First-principles data

Calculations on N in hcp Ru at the symmetric tilt grain boundary with boundary plane (11-21) and rotation axis [1-100] (area per solute atom of 0.84 nm²) with PBEsol (remark: the same calculation in r2SCAN missed its lab check) yield a segregation energy from an interstitial site in bulk Ru (negative if bound) (most stable site) of -0.53 eV.